DFT results

According to r²SCAN on r²SCAN+rVV10 geometries, a free-standing (100) film of 6 cation layers cut from polar orthorhombic (Pca21) ZrO2 (polar axis c, 1×2 cell, bare, doped with 1 Sr for Zr and 1 O vacancy per 51 Å² cell, dopants in the outermost cation layer) (remark: not checked against measurements) has an E_sol (from rock-salt SrO, releasing m-ZrO2) of -0.561 eV per Sr and a doping-induced change in the vacuum level difference (dopant-side surface minus opposite surface) of -1.21 eV.
According to PBEsol on r²SCAN+rVV10 geometries, a T-phase (P42/nmc) Hf0.5Zr0.5O2 (101) film with 6 layers of metal ions and vacuum on both sides (indexed on a 3.6 × 3.6 × 5.2 Å cell, Hf and Zr in alternate planes, bare, doped with 1 Sr for Hf and 1 O vacancy per 45 Å² cell, dopants in the outermost cation layer) (remark: not checked against measurements; the doped film is only metastable) has an E_sol (from rock-salt SrO, releasing m-HfO2) of -1.874 eV per Sr and a doping-induced change in the vacuum level difference (dopant-side surface minus opposite surface) of -0.31 eV.